Simulation summary

Compound; Space group; Case; Method; Work function Φ [eV]
Cr5Mn4FeH10; P4/m; (3 1 0)-oriented surface; r2SCAN meta-GGA; 4.13
Mo3Mn; P4/mmm; (1 1 0)-oriented surface; r2SCAN meta-GGA; 4.59